H-covered Si(001)-2×1, band of the rock of BH2 bonded to two Si (one mode per cell) at the reacting site after the step BH3(g) + H* → BH2* + H2(g) (at a surface Si atom), 2.4 nm² cell; PBEsol (remark: not checked against measurements; the product may have lower forms); infrared intensity I_⊥ (per cell, field perpendicular to the surface plane) 0.0 km/mol
a-SiO2 with 4.1 surface OH sites per nm², band of the torsion of OH bonded to Si (one mode per cell) at the reacting site before the step O-H* + O-SiMe2(NMe2)* → (O)2SiMe2* + HNMe2 (earlier: SiMe2(NMe2)2 binds at O-H and loses NMe2 as HNMe2), 1.5 nm² cell; PBEsol (remark: not checked against measurements; one small patch, and a learned potential made the glass; rough, from few k-points); infrared intensity per cell, sum of the two in-plane polarizations 43 km/mol